DFT results

crystal & case & theory & remark & bond length W-H [Å] & shortest bond length W-W [Å] & longest bond length W-W [Å] \\
\hline
bare W(110) & surface W atom (bonded to H and 10 W; level with the adsorbate-free surface's top heavy atom; one of 2 alike) beside reacted Mo(NMe2)4 (split into C8H22MoN4 (on W) and 2 × H (on W)), coverage 0.88 per nm² & r²SCAN+rVV10 & other products may be lower & 1.87 & 2.65 & 3.16 \\